Computed values

OTeZr (space group P4/nmm) by derived from G₀W₀@r2SCAN (with r2SCAN's spin-orbit coupling added) → calculated absolute deviation of the G0W0 bandgap with spin-orbit coupling from 0.8 eV 0.57 eV